DFT results

PET-OMat-S (machine-learned potential) gives Ta2W2MoN5 (P3m1) (ε_[0001] = +0.8%, uniaxial) an E(ε) − E(0) of 0.983 meV per atom and a σ_uniaxial (tensile > 0) of 3.520 GPa. Stillinger-Weber (force field) predicts that HgZnSeTe (R3m) has an incompressibility of 56 GPa. LDA predicts that AuGeBi (P3m1) has a near-Fermi-level density of states (DOS, window half-width ≈ 0.2 eV) of 0.455 states/eV per atom and an average Fermi velocity of 10.24 10⁵ m/s. LDA predicts that Zn2Si2PAs3 (C2) (+1% equibiaxial strain in (001)) has a cell volume per atom of 20.3 Å³/atom. SevenNet-l3i5 (machine-learned potential) predicts that IrCoNi2Si2 (P4mm) has an incompressibility of 234 GPa. HSE06 predicts that TlLiCd3O4 (Cm) has a ρ of 7.370 g/cm3, a mean NN distance of 2.148 Å, a lattice constant a of 12.03 Å, a b-axis length of 3.649 Å, a cell parameter along the c axis of 8.645 Å and an interaxial angle β in the conventional cell of 133.3 deg. PBEsol+DMFT gives LaBiRuAlO6 (R3) a theoretical band gap Eg of 0.89 eV. r²SCAN+D3(BJ) gives W2SnS3Se3 (Cm) (-0.8% biaxial strain in the (001) plane) (remark: without LO-TO splitting) an ω_max(Γ) of 383 cm-1.